Computed values

* orthorhombic AcCoSn2 (Cmcm): DFT (r2SCAN) heat of formation -0.5 eV per atom
* rhombohedral Cu3FeCmTi3O12 (R-3): r2SCAN+U occupation number n_5f per Cm atom 7.1, center of gravity of occupied Cm 5f states relative to the valence band edge E_v -0.98 eV, Ti 3d PDOS per atom integrated over occupied states 1.9, occupied Ti 3d band centre relative to the VBM -3.78 eV, O 2p PDOS per atom integrated over occupied states 5.0, occupied O 2p band centre relative to the VBM -3.02 eV
* orthorhombic NbRuPtCu (Pmmm): DFT (r2SCAN) optical dielectric constant (real part, 633 nm) 7.3, imaginary permittivity ε″ at 633 nm 47
* monoclinic ordered Ba0.5Sr1.5Ni (C2/m): r2SCAN+rVV10 heat of formation 0.0 eV per atom
* monoclinic C2H4BrN3 (P21/c): r2SCAN+rVV10 shear modulus G 7.2 GPa, Young's modulus 18.9 GPa, negative ratio of transverse to axial strain 0.31, density ρ 2.15 g/cm3, bulk modulus B 14.6 GPa, universal elastic anisotropy index 3.2
* tetragonal Np2O2Te (I4/mmm): DFT (r2SCAN) Np-projected spin moment magnitude from a calculation with spin-orbit coupling 3.16 Bohr magnetons
* tetragonal SrLa2MgCo (P4/mmm): DFT (r2SCAN) imaginary part of the dielectric constant due to interband transitions at 0.5 eV 54, imaginary part of the dielectric constant due to interband transitions at 0.75 eV 40, imaginary part of the dielectric constant due to interband transitions at 1 eV 32, imaginary part of the dielectric constant due to interband transitions at 1.25 eV 27, imaginary part of the dielectric constant due to interband transitions at 1.5 eV 24, imaginary part of the dielectric constant due to interband transitions at 2 eV 15
* MgZn2Br6 (C2/c): r2SCAN+rVV10 effective mass of electrons at an angle of 2° to the normal of the (100) plane 0.29 m_e, conduction-band effective mass normal to that direction 0.35 m_e
* Pb3HgI6Br2 (C2/m): r2SCAN+rVV10 calculated smallest direct band-gap energy E_g,dir 1.86 eV, bandgap calculated with spin–orbit coupling (SOC) 1.42 eV
* monoclinic Ag2PoS3 (Cc): DFT (r2SCAN) d_NN(Ag–S) 2.49 angstrom, d_NN(Po–S) 2.50 angstrom
* CrSnF5 (Immm): r2SCAN+U Cr 3d PDOS per atom integrated over occupied states 3.9, occupied Cr 3d band centre relative to the VBM -2.76 eV, Sn 5s PDOS per atom integrated over occupied states 1.9, occupied Sn 5s band centre relative to the VBM -3.38 eV, Sn 5p PDOS per atom integrated over occupied states 0.6, occupied Sn 5p band centre relative to the VBM -5.21 eV
* rhombohedral BaAu12Ga6 (R-3m): DFT (r2SCAN) avg. Bader charge (Ba) 1.41 e, avg. Bader charge (Au) -0.46 e, avg. Bader charge (Ga) 0.69 e